DFT results

crystal; symmetry; system; theory; substitutional energy [eV]
trigonal In3GaTe2Se2; P3m1, trigonal; substitutional Cd on the In site (next to 1 In and 3 Te), 1 of 12 replaced; PET-OMat-S+D3(BJ) (machine-learned potential); 0.51